DFT results

(-111)-oriented monoclinic HfO2 after surface hydroxylation (2.3 × 10¹⁴ terminal and 2.3 × 10¹⁴ bridging OH groups/cm²), N atom (bonded to 2 C and Si) of intact adsorbed SiH2(NMe2)2, adsorbate coverage of 0.76 per nm² | r2SCAN ΔSCF on r2SCAN+rVV10 geometries (remark: its lab check passed, but had no case like this; a bond of the surface opens) | N 1s binding energy (referenced to the vacuum level of the adsorbate-free surface, calibrated to one measured line) 403.29 eV
α-cristobalite SiO2(101) at a surface fluorine coverage of 4.9 nm⁻², N atom (bonded to 2 C and Hf; one of 3 alike) of intact adsorbed Hf(NEtMe)4, adsorbate coverage of 0.61 per nm² | PBEsol ΔSCF on r2SCAN+rVV10 geometries (remark: its lab check passed, but had no case like this) | N 1s binding energy (referenced to the vacuum level of the adsorbate-free surface, calibrated to one measured line) 403.51 eV
bare wurtzite ZnO(10-10), N atom (in C2H6N; bonded to 2 C, and to 2 Zn of the surface) of the adsorbed product of the step Zr(NMe2)4 → Zr(NMe2)3* + NMe2*, coverage 0.75 per nm² | r2SCAN ΔSCF on r2SCAN+rVV10 geometries (remark: its lab check passed, but had no case like this; the product may have lower forms) | N 1s binding energy (referenced to the vacuum level of the adsorbate-free surface, calibrated to one measured line) 403.13 eV
clean (110)-oriented GaAs surface, N atom (bonded to 2 C and Hf, and to Ga of the surface) of intact adsorbed HfCp(NMe2)3, adsorbate coverage of 0.74 per nm² | r2SCAN ΔSCF on r2SCAN+rVV10 geometries (remark: its lab check passed, but had no case like this) | N 1s binding energy (referenced to the vacuum level of the adsorbate-free surface, calibrated to one measured line) 403.47 eV
clean (110)-oriented InP surface, N atom (in H3N2; bonded to 2 H and N, and to In of the surface) of the adsorbed product of the step N2H4 → NHNH2* + H* (N2H4 dissociates at a bond to H), adsorbate coverage of 0.68 per nm² | HSE06 ΔSCF on r2SCAN+rVV10 geometries (remark: its lab check passed, but had no case like this; the product may have lower forms) | N 1s binding energy (referenced to the vacuum level of the adsorbate-free surface, calibrated to one measured line) 404.88 eV
hydroxylated monoclinic ZrO2(001), with 7.5 bridging OH per nm², N atom (in C9H24N3Zr; bonded to 2 C and Zr, and to Zr of the surface) of the adsorbed product of the step O-H* + Zr(NEtMe)4 → O-Zr(NEtMe)3* + HNEtMe, coverage 0.93 per nm² | HSE06 ΔSCF on r2SCAN+rVV10 geometries (remark: its lab check passed, but had no case like this; the product may have lower forms) | N 1s binding energy (referenced to the vacuum level of the adsorbate-free surface, calibrated to one measured line) 402.67 eV
clean β-Si3N4(0001) slab, N atom (bonded to N, and to N and Si of the surface) of intact adsorbed N2O, adsorbate coverage of 0.67 per nm² | r2SCAN ΔSCF on r2SCAN+rVV10 geometries (remark: its lab check passed, but had no case like this; the surface is metastable, as it has a lower form; less sure, as electrons probably drifted into a level that the hole pulls down) | N 1s binding energy (referenced to the vacuum level of the adsorbate-free surface, calibrated to one measured line) 407.29 eV | N 1s core-level shift with respect to the substrate line 4.65 eV | final-state contribution to the N 1s core-level shift relative to the substrate peak 0.01 eV
anatase TiO2(101) fluorinated to 5.2 terminal and 5.2 bridging F per nm², N atom (bonded to 2 C, and to Ti of the surface) of intact adsorbed pyridine, adsorbate coverage of 0.86 per nm² | r2SCAN ΔSCF on r2SCAN+rVV10 geometries (remark: its lab check passed, but had no case like this) | N 1s binding energy (referenced to the vacuum level of the adsorbate-free surface, calibrated to one measured line) 406.04 eV
F/AlN(0001) at θ = 0.75 F per surface Al, N atom (bonded to H and 2 C, and to Al of the surface; donating 2 H bonds to F) of intact adsorbed HNMe2, adsorbate coverage of 1.00 per nm² | HSE06 ΔSCF on r2SCAN+rVV10 geometries (remark: its lab check passed, but had no case like this; the slab has an unscreened polarization field; the slab's own field lowers the top's lines by roughly 0.55 eV against the substrate's; a bond of the surface opens) | N 1s binding energy (referenced to the vacuum level of the adsorbate-free surface, calibrated to one measured line) 406.26 eV | N 1s core-level shift with respect to the substrate line 2.78 eV
model 4 of SiO2 on polar 4H-SiC surfaces, added N atom (bonded to 2 H at 1.01 Å and 1 C at 1.30 Å; 0.5 Å into the amorphous SiO2 from the interface at the Si face (0001) of 4H-SiC) at a regular C-C bond with added NH (charge +1; spin moment 1 μB; 0.1 Å into the 4H-SiC from the interface at the Si face (0001) of 4H-SiC) in a stack | HSE06 ΔSCF (remark: atoms' shifts narrowly missed their lab check; one small model of the interface; the mean of any spin-split line; a bond of the stack has broken; the named bond stays whole, and another breaks) | binding-energy separation between the N 1s core level and the 4H-SiC VBM (calibrated with one measured line) 398.90 eV
p(2×2) asymmetric-dimer reconstruction of clean Ge(100), N atom (in C4H13N2Si; bonded to 2 C and Si) of the adsorbed product of the step SiH(NMe2)3 → SiH(NMe2)2* + NMe2*, adsorbate coverage of 0.78 per nm² | PBEsol ΔSCF on r2SCAN+rVV10 geometries (remark: its lab check passed, but had no case like this; the product may have lower forms) | N 1s binding energy (referenced to the vacuum level of the adsorbate-free surface, calibrated to one measured line) 404.04 eV
hydroxylated (0001)-oriented α-Al2O3 slab with 5.1 singly coordinated and 5.1 bridging OH groups per nm², N atom (bonded to 2 C, and to Al of the surface) of intact adsorbed pyridine, adsorbate coverage of 0.73 per nm² | r2SCAN ΔSCF on r2SCAN+rVV10 geometries (remark: a bond of the surface opens) | N 1s binding energy (referenced to the vacuum level of the adsorbate-free surface, calibrated to one measured line) 406.24 eV